First-principles data

compound  symmetry  case  functional  net magnetization [μB/atom]
MnCuGa  P63/mmc  +2.4% biaxial strain in the (11-20) plane, other dimensions held  r²SCAN  1.24
triclinic ordered Ni<sub>5</sub>Si<sub>0.5</sub>Ge<sub>0.5</sub>  P-1  -  r²SCAN  0.30